Calculated properties

hexagonal La2O3 (P-3m1), Ge on La's site next to N on O's site, charge +2, on the O site with 4 La at 2.37 to 2.45 Å, atom: N with 1 O at 1.52 Å, 1 Ge at 1.86 Å and 2 La at 2.59 to 2.60 Å, part of the defect by HSE06 ΔSCF on r²SCAN geometries (remark: such values missed their lab check) -> N 1s XPS chemical shift vs. N on the O site (q = -1) 3.92 eV
clean (100)-oriented TiN surface, N atom (bonded to 2 C and Hf, and to Ti of the surface; one of 3 alike) of intact adsorbed Hf(NEtMe)4, θ = 0.56 nm⁻² by RPBE ΔSCF on r²SCAN+rVV10 geometries (remark: not checked against measurements; the hole is probably overscreened in this small cell) -> core-level N 1s binding-energy shift (relative to N bonded to 2 C and Hf in gaseous Hf(NEtMe)4, after adding the adsorbate-free surface's work function) -0.96 eV
non-passivated (11-20) surface of 4H-SiC, N atom (bonded to 2 H and C, and to Si of the surface) of intact adsorbed aniline, θ = 0.93 nm⁻² by PBEsol ΔSCF on r²SCAN+rVV10 geometries (remark: not checked against measurements) -> N 1s binding energy shift relative to N bonded to 2 H and C in gas-phase aniline 0.41 eV
bare Cu(111) surface, N atom (bonded to H, C and Si, and to Cu of the surface) of intact adsorbed SiH2(NHtBu)2, θ = 0.67 nm⁻² by PBEsol ΔSCF on r²SCAN+rVV10 geometries (remark: not checked against measurements) -> core-level N 1s binding-energy shift (relative to N bonded to H, C and Si in gaseous SiH2(NHtBu)2, after adding the adsorbate-free surface's work function) -0.12 eV
hydroxylated wurtzite ZnO(0001) with a bridging OH density of 5.6 × 10¹⁴ cm⁻², N atom (bonded to 2 C and Hf, and to Zn of the surface) of intact adsorbed HfCp(NMe2)3, θ = 0.92 nm⁻² by HSE06 ΔSCF on r²SCAN+rVV10 geometries (remark: not checked against measurements; the slab has an unscreened polarization field; partly dissociated, with a bond stretched by over 18%; a bond of the surface opens) -> core-level N 1s binding-energy shift relative to N bonded to 2 C and Hf in gaseous HfCp(NMe2)3, a mean over 3 such atoms -1.91 eV
bare Al(111) surface, N atom (bonded to 2 C, and to Al of the surface; one of 2 alike) of intact adsorbed Sn(NMe2)4, θ = 0.91 nm⁻² by PBEsol ΔSCF on r²SCAN+rVV10 geometries (remark: not checked against measurements; partly dissociated, with a bond stretched by over 18%; at best metastable, as a reacted form is lower) -> vacuum-referenced N 1s binding-energy shift (using the adsorbate-free surface work function) relative to N bonded to 2 C and Sn in gaseous Sn(NMe2)4 -1.29 eV
Si3N4/Al0.25Ga0.75N (polar faces), N atom (bonded to 3 Si at 1.66 to 1.76 Å; 5.3 Å from the defect's centre; 5.4 Å into the amorphous Si3N4 from the interface at the metal face (0001) of Al0.25Ga0.75N) at an N vacancy (charge 0; spin moment 1 μB; 3.7 Å into the amorphous Si3N4 from the interface at the N face (000-1) of Al0.25Ga0.75N) in a stack by PBEsol ΔSCF on HSE06 geometries (remark: atoms' shifts narrowly missed their lab check; one small model of the interface; the mean of any spin-split line; the carrier is trapped on other atoms nearby; includes this model's interface dipole) -> ΔEB(N 1s) with respect to the mean EB inside the Al0.25Ga0.75N without the defect 0.48 eV
TaN(001)/monoclinic HfO2(001)/TaN(001), N atom (bonded to 5 Ta at 2.02 to 2.46 Å; 3.5 Å from the defect's centre; in the electrode's outer plane) at Al on Hf's site (3.2 Å into the monoclinic HfO2(001) from the electrode's outer plane) in a stack by LAK ΔSCF on r²SCAN geometries (remark: atoms' shifts narrowly missed their lab check; one small model of the interface; the stack has a lower, rebuilt form; includes a wider rearrangement of the stack; atoms move off their sites) -> ΔBE (N 1s, same atom, with defect minus without) -0.49 eV
beta-Ga2O3, N_O–Zn_Ga, charge 0, on the O site with 3 Ga at 1.84 to 1.94 Å and the Ga site with 4 O at 1.84 to 1.87 Å, atom: N with 1 O at 1.57 Å, 2 Ga at 1.93 to 2.00 Å and 1 Zn at 2.00 Å, part of the defect by r²SCAN ΔSCF (remark: such values missed their lab check) -> N 1s XPS chemical shift vs. N on the O site (q = -1) 3.25 eV, initial-state N 1s binding-energy shift with respect to the N_O defect with charge -1 3.06 eV, core-hole screening contribution to the N 1s binding-energy shift with respect to substitutional N_O with charge -1 0.19 eV
Si4O5N2/Si(001) stack, N atom (bonded to 3 Si at 1.69 to 1.75 Å; 4.0 Å from the defect's centre; 0.4 Å into the amorphous Si4O5N2 from the interface) at a regular Si-Si bond with added 2 H (charge 0; 1.0 Å into the Si from the interface) in a stack by r²SCAN ΔSCF on HSE06 geometries (remark: atoms' shifts narrowly missed their lab check; one small model of the interface; a bond of the stack has broken) -> N 1s CLS vs. mean BE inside defect-free a-Si4O5N2 -0.89 eV
hydroxylated monoclinic HfO2(-111), with 2.3 terminal OH and 2.3 bridging OH per nm², N atom (bonded to 2 C and Hf, and to Hf of the surface; one of 2 alike) of intact adsorbed Hf(NEtMe)4, coverage 0.76 per nm² by PBEsol ΔSCF on r²SCAN+rVV10 geometries (remark: not checked against measurements) -> EB(N 1s) − EB(N 1s of N bonded to 2 C and one Hf in gaseous TEMAH) -0.16 eV
bare Ge(100) slab with p(2×2) dimer buckling, N atom (in C6H18N3Ti; bonded to 2 C and Ti, and to Ge of the surface) of the adsorbed product of the step Ti(NMe2)4 → Ti(NMe2)3* + NMe2*, θ = 0.78 nm⁻² by HSE06 ΔSCF on r²SCAN+rVV10 geometries (remark: not checked against measurements; the product may have lower forms) -> N 1s CLS vs. N bonded to 2 C and Ti in gaseous tetrakis(dimethylamido)titanium(IV) 1.02 eV
β-Si3N4 (P63/m), C on Si's site next to Hf on Si's site, charge -2, atom: N with 1 C at 1.31 Å, 1 Si at 1.74 Å and 1 Hf at 2.11 Å, 1.3 Å from the defect by HSE06 ΔSCF on r²SCAN geometries (remark: such values missed their lab check) -> N 1s core-level shift relative to the same site in the perfect crystal -0.46 eV, N 1s binding energy minus its site-averaged value in the defect-free lattice -0.77 eV
bare Si(100) slab with p(2×2) dimer buckling, N atom (bonded to 2 C and Hf, and to Si of the surface; one of 2 alike) of intact adsorbed Hf(NEtMe)4, θ = 0.42 nm⁻² by PBEsol ΔSCF on r²SCAN+rVV10 geometries (remark: not checked against measurements) -> EB(N 1s) − EB(N 1s of N bonded to 2 C and one Hf in gaseous TEMAH) 1.33 eV
hexagonal BN, Si_B–Si_B, at the measured lattice, charge 0, atom: N with 1 B at 1.43 Å and 2 Si at 1.64 to 1.75 Å, 1.6 Å from the defect by r²SCAN ΔSCF (remark: such values missed their lab check) -> N 1s binding energy shift with respect to the pristine bulk -0.70 eV, N 1s BE shift due to initial-state effects, relative to the perfect lattice -0.53 eV, final-state term of the N 1s CLS (referenced to the defect-free bulk) -0.17 eV
SiO2-on-Si3N4 structure, N atom (bonded to 3 Si at 1.77 to 1.81 Å; 4.6 Å from the defect's centre; 5.2 Å into the amorphous Si3N4 from the other interface) at an N vacancy (charge 0; spin moment 1 μB; 6.2 Å into the amorphous Si3N4 from the interface) in a stack by r²SCAN ΔSCF on HSE06 geometries (remark: atoms' shifts narrowly missed their lab check; one small model of the interface; the mean of any spin-split line) -> ΔBE (N 1s, same atom, with defect minus without) 0.25 eV
α-cristobalite SiO2 (101) with silanol number αOH = 4.9 nm⁻² (single silanols), N atom (in C6H16HfN2O; bonded to 2 C and Hf; N-C 1.45 Å, N-Hf 2.05 Å) of the adsorbed product of the step O-Hf(NEtMe)3* + O → O-HfO(NEtMe)2* + NEtMe (earlier: Hf(NEtMe)4 binds at O-H and loses NEtMe as HNEtMe), θ = 0.61 nm⁻² by r²SCAN ΔSCF on r²SCAN+rVV10 geometries (remark: not checked against measurements; the product may have lower forms) -> EB(N 1s) − EB(N 1s of N bonded to 2 C and one Hf in gaseous TEMAH) 0.79 eV, initial-state component of the N 1s XPS chemical shift relative to nitrogen bonded to 2 C and Hf in gaseous tetrakis(ethylmethylamido)hafnium 1.94 eV, N 1s core-level shift (final-state part only) vs. N bonded to 2 C and Hf in gas-phase tetrakis(ethylmethylamino)hafnium -1.15 eV
bare, unpassivated NiSi(010) (space group No. 62, Pnma setting, b shortest), N atom (bonded to 2 C and Zr; one of 2 alike) of intact adsorbed Zr(NEtMe)4, θ = 0.44 nm⁻² by r²SCAN ΔSCF on r²SCAN+rVV10 geometries (remark: not checked against measurements; the thin slab distorts; the surface is metastable, as it has a lower form; partly dissociated, with a bond stretched by over 18%) -> core-level N 1s binding-energy shift (relative to N bonded to 2 C and Zr in gaseous Zr(NEtMe)4, after adding the adsorbate-free surface's work function) 0.02 eV, initial-state part of the N 1s shift (relative to N bonded to 2 C and Zr in gaseous Zr(NEtMe)4, after adding the adsorbate-free surface's work function) 1.82 eV, final-state (screening) part of the N 1s shift (relative to N bonded to 2 C and Zr in gaseous Zr(NEtMe)4, after adding the adsorbate-free surface's work function) -1.80 eV
SiO2/Al0.25Ga0.75N (polar faces), N atom (bonded to 1 Al at 1.90 Å and 3 Ga at 1.95 to 1.97 Å; 3.9 Å from the defect's centre; 5.9 Å into the Al0.25Ga0.75N from the interface at the N face (000-1) of Al0.25Ga0.75N) at interstitial H (charge -1; 4.5 Å into the Al0.25Ga0.75N from the interface at the N face (000-1) of Al0.25Ga0.75N) in a stack by r²SCAN ΔSCF on HSE06 geometries (remark: atoms' shifts narrowly missed their lab check; one small model of the interface) -> ΔBE (N 1s, same atom, with defect minus without) -0.30 eV
chlorinated α-Al2O3(0001) surface holding 5.1 bridging OH and 5.1 terminal Cl per nm², N atom (in C4H13N2Si; bonded to 2 C and Si) of the adsorbed product of the step O-H* + SiH(NMe2)3 → O-SiH(NMe2)2* + HNMe2, θ = 0.73 nm⁻² by r²SCAN ΔSCF on r²SCAN+rVV10 geometries (remark: not checked against measurements; the product may have lower forms) -> ΔEB(N 1s) relative to gas-phase 3DMAS (N bound to 2 C and Si) 1.59 eV, initial-state contribution to ΔEB(N 1s), referenced to the N site with one Si and 2 C neighbors in HSi[N(CH3)2]3(g) 2.53 eV, ΔEFS, final-state part of the N 1s CLS referenced to N bound to 2 C and Si in gaseous HSi(NMe2)3 -0.94 eV
Si3N4/Si(001) stack, N atom (bonded to 1 H at 1.01 Å and 2 Si at 1.72 to 1.73 Å; bonded to the added H; 0.4 Å into the amorphous Si3N4 from the interface) at interstitial H (charge 0; spin moment 1 μB; 0.3 Å into the Si from the interface) in a stack by HSE06 ΔSCF (remark: atoms' shifts narrowly missed their lab check; one small model of the interface; the mean of any spin-split line; the H stays a proton, with its electrons on the stack's own atoms) -> ΔBE (N 1s, same atom, with defect minus without) 0.20 eV
w-AlN, Al_N defect, charge +4, atom: N with 5 Al at 1.93 to 2.07 Å, 2.1 Å from the defect by HSE06 ΔSCF on r²SCAN geometries (remark: such values missed their lab check; metastable, as the same atoms form a lower defect) -> N 1s binding energy shift with respect to the pristine bulk 2.67 eV
Si3N4/GaN (polar faces), N atom (bonded to 4 Ga at 1.94 to 1.99 Å; 3.1 Å from the defect's centre; 6.0 Å into the GaN from the interface at the N face (000-1) of GaN) at an N vacancy (charge 0; spin moment 1 μB; 6.0 Å into the GaN from the interface at the N face (000-1) of GaN) in a stack by r²SCAN ΔSCF on HSE06 geometries (remark: atoms' shifts narrowly missed their lab check; one small model of the interface; the mean of any spin-split line) -> ΔEB(N 1s) with respect to the mean EB inside the GaN without the defect -0.01 eV
bare monoclinic ZrO2(-111), N atom (bonded to 2 C and Zr; one of 2 alike) of intact adsorbed Zr(NMe2)4, coverage 0.75 per nm² by HSE06 ΔSCF on r²SCAN+rVV10 geometries (remark: not checked against measurements; at best metastable, as a reacted form is lower) -> N 1s BE shift vs. N bonded to 2 C and Zr in TDMAZ vapor -0.59 eV
bare Ru(0001), N atom (bonded to 2 C and Zr) of intact adsorbed Zr(NEtMe)4, coverage 0.63 per nm² by RPBE ΔSCF on r²SCAN+rVV10 geometries (remark: not checked against measurements; the hole is probably overscreened in this small cell; a charge-transfer final state, so the main line may lie higher) -> core-level N 1s binding-energy shift (relative to N bonded to 2 C and Zr in gaseous Zr(NEtMe)4, after adding the adsorbate-free surface's work function) 0.03 eV
zinc-blende GaAs (F-43m, No. 216), Mg_Ga–N_As, charge -1, atom: N with 3 Ga at 2.02 Å and 1 Mg at 2.12 Å, part of the defect by PBEsol ΔSCF on r²SCAN geometries (remark: such values missed their lab check; one k-point can split like atoms by about 0.3 eV) -> N 1s XPS chemical shift vs. N on the As site (q = 0) -0.63 eV
Al2O3 on (0001) GaN, N atom (bonded to 1 H at 1.01 Å and 3 Ga at 1.95 to 1.97 Å; bonded to the added H; 1.2 Å into the GaN from the interface at the Ga face (0001) of GaN) at interstitial H (charge +1; 2.2 Å into the GaN from the interface at the Ga face (0001) of GaN) in a stack by PBEsol ΔSCF on HSE06 geometries (remark: atoms' shifts narrowly missed their lab check; one small model of the interface; the glass has partly ordered) -> ΔEB(N 1s) with respect to the mean EB inside the GaN without the defect 1.14 eV, N 1s ΔBE (initial-state part, ref. mean BE inside GaN without the defect) 0.72 eV, screening part of ΔBE(N 1s) vs. avg. BE inside defect-free GaN 0.42 eV
a-InGaZnO4 functionalized with OH at 6.9 groups/nm², N atom (bonded to 2 C and Ta; one of 2 alike) of intact adsorbed Ta(NMe2)5, θ = 0.86 nm⁻² by PBEsol ΔSCF on r²SCAN+rVV10 geometries (remark: not checked against measurements; one small patch, and a learned potential made the glass; the surface is metastable, as it has a lower form; at best metastable, as a reacted form is lower) -> ΔBE(N 1s) referenced to N with 2 C neighbors and one Ta neighbor in gaseous Ta(NMe2)5, 5-atom average -0.86 eV
Al2SiO5 on (0001) GaN, N atom (bonded to 1 Si at 1.79 Å and 3 Ga at 1.98 to 2.03 Å; bonded to the added Si; 1.5 Å into the GaN from the interface at the Ga face (0001) of GaN) at a Ga dangling bond (backed by three N) with Si in place of the Ga (charge +1; spin moment 1 μB; 1.0 Å into the GaN from the interface at the Ga face (0001) of GaN) in a stack by PBEsol ΔSCF on HSE06 geometries (remark: atoms' shifts narrowly missed their lab check; one small model of the interface; the mean of any spin-split line) -> ΔEB(N 1s) with respect to the mean EB inside the GaN without the defect 1.04 eV
bare Pd(111) surface, N atom (in C6H18N3Ti; bonded to 2 C and Ti) of the adsorbed product of the step Ti(NMe2)4 → Ti(NMe2)3* + NMe2*, θ = 0.95 nm⁻² by RPBE ΔSCF on r²SCAN+rVV10 geometries (remark: not checked against measurements; the product may have lower forms) -> N 1s binding energy shift with respect to N bound to 2 C and one Ti in gas-phase TDMAT (work function of the adsorbate-free surface added) 0.05 eV
Ir(111) slab with a p(2×2) array of O adatoms in threefold fcc positions (¼ monolayer), N atom (in C10H28N5Ta; bonded to 2 C and Ta; N-C 1.32 to 1.47 Å, N-Ta 2.23 Å) of reacted Ta(NMe2)5 (split into C10H28N5Ta (on Ir and O) and 2 × H (on Ir)), θ = 0.98 nm⁻² by PBEsol ΔSCF on r²SCAN+rVV10 geometries (remark: not checked against measurements; other products may be lower) -> core-level N 1s binding-energy shift (relative to N bonded to 2 C and Ta in gaseous Ta(NMe2)5, a mean over 5 such atoms, after adding the adsorbate-free surface's work function) 0.37 eV
SiO2/GaN (polar faces), N atom (bonded to 1 Si at 1.69 Å and 3 Ga at 1.98 to 2.04 Å; bonded to the added Si; 1.5 Å into the GaN from the interface at the Ga face (0001) of GaN) at a Ga dangling bond (backed by three N) with Si in place of the Ga (charge +2; 1.3 Å into the GaN from the interface at the Ga face (0001) of GaN) in a stack by PBEsol ΔSCF on HSE06 geometries (remark: atoms' shifts narrowly missed their lab check; one small model of the interface) -> ΔEB(N 1s) with respect to the mean EB inside the GaN without the defect 1.33 eV, N 1s ΔBE (initial-state part, ref. mean BE inside GaN without the defect) 1.10 eV, screening part of ΔBE(N 1s) vs. avg. BE inside defect-free GaN 0.23 eV